[r²SCAN+D4] stibioclaudetite (AsO₃Sb): holes' least distance to the next band, among the states near their edge = 0.00 eV, hole mass in the lightest direction = 2.12 mₑ, hole mass in the heaviest direction = 7.91 mₑ, holes' distance to the next band at their edge = 0.24 eV, mean hole mass within the layers = 4.83 mₑ, distance from the electrons' edge to the other spin's = 0.00 eV